crystal	symmetry	case	measured	functional	remark	result
MnFe2Ni2	P4/mmm, No. 123	uniaxial strain ε = -2.25% along [001]	-	PBE	doubtful	unit cell dimension a 2.545 Å; c lattice constant 17.57 Å; D_calc 8.288 g/cm³; mean NN distance 2.511 Å; minimum first-shell distance around Ni 2.507 Å; maximum distance from Ni to its first-shell neighbors 2.545 Å
ScGe2SbTe5	P3m1, No. 156	uniaxial strain ε = +0.5% along [1-100]	-	rev-vdW-DF2	-	unit cell dimension a 4.229 Å; c lattice constant 17.04 Å; D_calc 5.998 g/cm³; mean NN distance 2.931 Å; minimum first-shell distance around Sc 2.887 Å; maximum distance from Sc to its first-shell neighbors 3.023 Å
VTaC2	P-6, No. 174	at p = 10 GPa	-	PBEsol	-	unit cell dimension a 4.906 Å; c lattice constant 5.805 Å; D_calc 10.53 g/cm³; mean NN distance 2.036 Å; minimum first-shell distance around V 1.988 Å; maximum distance from V to its first-shell neighbors 2.063 Å
β-quartz silica	-	-	a = 4.999, c = 5.457 Å (high quartz), density 2533 kg/m³ (β-quartz, high-temperature phase)	PBE	-	unit cell dimension a 5.131 Å; c lattice constant 5.613 Å; D_calc 2.339 g/cm³; mean NN distance 1.632 Å
chalcopyrite copper aluminum diselenide	I-42d, No. 122	biaxial ε_∥ = +1.5%, (001) plane	unstrained CuAlSe2 (chalcopyrite, I-42d): a = 5.617, c = 10.92 Å (298 K), density 4.7 g/cm³	PBEsol	-	unit cell dimension a 5.645 Å; c lattice constant 10.83 Å; D_calc 4.784 g/cm³; mean NN distance 2.409 Å; minimum first-shell distance around Cu 2.406 Å; maximum distance from Cu to its first-shell neighbors 2.406 Å
rock-salt LiBr	Fm-3m	-	a = 5.49 Å (NaCl structure, x-ray diffraction), density 3.47 g/cm³ (given as specific gravity)	PBEsol	-	unit cell dimension a 5.410 Å; D_calc 3.643 g/cm³; mean NN distance 2.705 Å; minimum first-shell distance around Li 2.705 Å; maximum distance from Li to its first-shell neighbors 2.705 Å
Cs2RbTaO8	I-42m, No. 121	biaxial ε_∥ = +2%, (001) plane	-	LDA	-	unit cell dimension a 7.349 Å; c lattice constant 7.600 Å; D_calc 5.341 g/cm³; mean NN distance 1.856 Å; minimum first-shell distance around Cs 2.916 Å; maximum distance from Cs to its first-shell neighbors 3.368 Å
Ta5Nb3C8	R3m, No. 160	uniaxial strain ε = -0.75% along [0001]	-	PBE	-	unit cell dimension a 3.175 Å; c lattice constant 61.61 Å; D_calc 11.85 g/cm³; mean NN distance 2.233 Å; minimum first-shell distance around Ta 2.225 Å; maximum distance from Ta to its first-shell neighbors 2.242 Å
ZrTi5N6	C2/m, No. 12	uniaxial strain ε = +1% along [100]	-	PBEsol	-	unit cell dimension a 5.289 Å; lattice parameter b 9.050 Å; c lattice constant 5.221 Å; D_calc 5.850 g/cm³; mean NN distance 2.094 Å; minimum first-shell distance around N 2.066 Å
Hf2Zr3O10	I4/mmm, No. 139	biaxial ε_∥ = +2.25%, (001) plane	-	PBE	-	unit cell dimension a 3.687 Å; c lattice constant 25.32 Å; D_calc 7.630 g/cm³; mean NN distance 2.233 Å; minimum first-shell distance around O 2.230 Å; maximum distance from O to its first-shell neighbors 2.241 Å
Zn3STe2	Cm	-	-	PBE	-	unit cell dimension a 7.253 Å; lattice parameter b 12.57 Å; c lattice constant 7.253 Å; D_calc 5.145 g/cm³; mean NN distance 2.484 Å; conventional unit cell angle β 109.3 degrees
bismuth antimonate	Cmmm, No. 65	at p = 8 GPa	-	PBE	-	unit cell dimension a 7.090 Å; lattice parameter b 7.254 Å; c lattice constant 3.277 Å; D_calc 7.779 g/cm³; mean NN distance 2.048 Å; minimum first-shell distance around O 1.947 Å
CdHgZn3Te5	Cm, No. 8	uniaxial strain ε = +3% along [001]	-	PBEsol	-	unit cell dimension a 22.72 Å; lattice parameter b 4.353 Å; c lattice constant 6.446 Å; D_calc 6.231 g/cm³; mean NN distance 2.673 Å; minimum first-shell distance around Hg 2.814 Å
NbZrTi2Si4	Pmmm, No. 47	uniaxial strain ε = +1.6% along [001]	-	PBEsol	-	unit cell dimension a 3.603 Å; lattice parameter b 4.429 Å; c lattice constant 7.706 Å; D_calc 5.296 g/cm³; mean NN distance 2.607 Å; minimum first-shell distance around Nb 2.690 Å
CrTi2HfN4	Pmmm, No. 47	biaxial ε_∥ = -1%, (001) plane	-	PBEsol	-	unit cell dimension a 2.995 Å; lattice parameter b 4.252 Å; c lattice constant 5.993 Å; D_calc 8.315 g/cm³; mean NN distance 2.074 Å; minimum first-shell distance around Ti 2.055 Å
LiHg3	P63/mmc, No. 194	-	a = 6.24, c = 4.794 Å (hexagonal)	PBEsol	-	unit cell dimension a 6.243 Å; c lattice constant 4.782 Å; D_calc 12.52 g/cm³; mean NN distance 2.966 Å; minimum first-shell distance around Li 2.966 Å; maximum distance from Li to its first-shell neighbors 3.122 Å
Ge4Si3C3	R3m, No. 160	at p = 1.5 GPa	-	PBEsol	-	unit cell dimension a 3.499 Å; c lattice constant 44.02 Å; D_calc 4.385 g/cm³; mean NN distance 2.061 Å; minimum first-shell distance around Ge 1.940 Å; maximum distance from Ge to its first-shell neighbors 2.371 Å
Ca3Hf3Al2C2	P-4m2, No. 115	uniaxial strain ε = -0.5% along [110]	-	PBE	-	unit cell dimension a 4.648 Å; c lattice constant 9.485 Å; D_calc 5.945 g/cm³; mean NN distance 2.492 Å; minimum first-shell distance around C 2.177 Å; maximum distance from C to its first-shell neighbors 2.565 Å
zincblende gallium bismuthide	F-43m, No. 216	at p = 2 GPa	-	PBE	-	unit cell dimension a 6.346 Å; D_calc 7.242 g/cm³; mean NN distance 2.748 Å; minimum first-shell distance around Bi 2.748 Å; maximum distance from Bi to its first-shell neighbors 2.748 Å; ΔV/V_0 -4.846 %
cadmium antimonide	Pbca, No. 61	-	a = 6.47 Å (300 K, on the paper's own axes), density 6.92 g/cm³ (orthorhombic)	PBEsol	-	unit cell dimension a 6.444 Å; lattice parameter b 8.255 Å; c lattice constant 8.550 Å; D_calc 6.840 g/cm³; mean NN distance 2.801 Å
sodium telluride	Fm-3m, No. 225	uniaxial strain ε = +2.4% along [111]	unstrained Na2Te (Fm-3m): density 2.9 g/cm³; unstrained Na2Te (antifluorite, Fm-3m): a = 7.329 Å	PBE	-	unit cell dimension a 7.372 Å; D_calc 2.879 g/cm³; mean NN distance 3.178 Å; minimum first-shell distance around Na 3.178 Å; maximum distance from Na to its first-shell neighbors 3.236 Å; mean strain normal to the load axis -0.555 %
RuPd2NiGe2	P-4m2	-	-	PBEsol	-	unit cell dimension a 3.634 Å; c lattice constant 6.412 Å; D_calc 10.15 g/cm³; mean NN distance 2.427 Å; minimum first-shell distance around Ru 2.422 Å; maximum distance from Ru to its first-shell neighbors 2.570 Å
TiGeO4	Cmmm, No. 65	-	-	PBEsol	-	unit cell dimension a 6.403 Å; lattice parameter b 6.429 Å; c lattice constant 2.894 Å; D_calc 5.144 g/cm³; mean NN distance 1.912 Å; minimum first-shell distance around O 1.898 Å
WMoS2Se2	Cm, No. 8	biaxial ε_∥ = -1%, (100) plane	-	PBE+D3(BJ)	-	unit cell dimension a 25.56 Å; lattice parameter b 3.181 Å; c lattice constant 5.506 Å; D_calc 7.614 g/cm³; mean NN distance 2.440 Å; minimum first-shell distance around Mo 2.398 Å